Simulation summary

DFT-PBEsol predicts that a neutral Ir-on-W antisite in NbWIr2 in Pmmm (32-atom cell, from the pure elements) has an E_f of -0.14 eV.
DFT (r2SCAN) gives a neutral O interstitial in YTiNO2 in I212121 (40-atom cell, from the pure elements) an E_f of 1.20 eV.
DFT-PBEsol predicts that a neutral Si vacancy (site 1 of 3) in Ti4Pt4GeSi3 in R3m (36-atom cell, from the pure elements) (remark: doubtful) has an E_f of 4.53 eV.
DFT (r2SCAN) predicts that the neutral palladium self-interstitial in BiPd6La in P4/mmm (32-atom cell, μi = μi(pure element)) has an E_f of 0.72 eV.
DFT-PBEsol predicts that the neutral indium self-interstitial in In3P2As in Pm (24-atom cell, μi = μi(pure element)) (remark: doubtful) has an E_f of 3.04 eV.
hybrid DFT (HSE06) gives a neutral calcium-on-lithium antisite (site 2 of 2) in PbCaLi2Cl6 in R3 (30-atom cell, μi = μi(pure element)) an E_f of -0.43 eV.
DFT (r2SCAN) predicts that a neutral hafnium vacancy defect (site 2 of 2) in a sheet of ZrHf2S4Se2 (36-atom cell, μi = μi(pure element)) has an E_f of 8.33 eV.
DFT (LDA) predicts that a neutral hafnium vacancy defect in Ni4CoHf in F-43m (24-atom cell, μi = μi(pure element)) (remark: doubtful: it includes the strain energy of another functional's geometry) has an E_f of 6.06 eV.
r2SCAN+SOC predicts that the neutral strontium self-interstitial in ZnCuPtSr in R3m (32-atom cell, μi = μi(pure element)) (remark: doubtful: it includes the strain energy of another functional's geometry) has an E_f of 1.95 eV.
DFT (r2SCAN) gives a neutral germanium vacancy defect in UGeO4 in I41/a (24-atom cell, μi = μi(pure element)) an E_f of 1.71 eV.
DFT-PBEsol predicts that a neutral cadmium-on-sulfur antisite in Hg2CdSTe2 in C2 (24-atom cell, μi = μi(pure element)) has an E_f of 1.37 eV.
DFT (r2SCAN) gives a neutral platinum-on-indium antisite in InAuPt6 in P4/mmm (32-atom cell, μi = μi(pure element)) an E_f of 1.52 eV.
rVV10 gives a neutral sulfur vacancy defect (site 6 of 8) in TiZrHf2S8 in P3m1 (36-atom cell, μi = μi(pure element)) an E_f of 1.69 eV.
DFT-PBEsol predicts that a neutral oxygen vacancy defect (next to 2 Fe and 2 Ti) in ferropseudobrookite (Ti2FeO5) (48-atom cell, μi = μi(pure element)) has an E_f of 4.50 eV.
DFT-PBEsol gives a neutral magnesium-on-indium antisite in InPd3Mg4 in P4/mmm (32-atom cell, μi = μi(pure element)) an E_f of 0.21 eV.
optPBE-vdW predicts that a neutral gallium-on-yttrium antisite in Al3GaCu4Y2 in P-4m2 (30-atom cell, μi = μi(pure element)) (remark: doubtful: it includes the strain energy of another functional's geometry) has an E_f of 3.11 eV.